TiTaSe4 (P2/m) / r2SCAN+D4 / volume: 22.4 Å³ per atom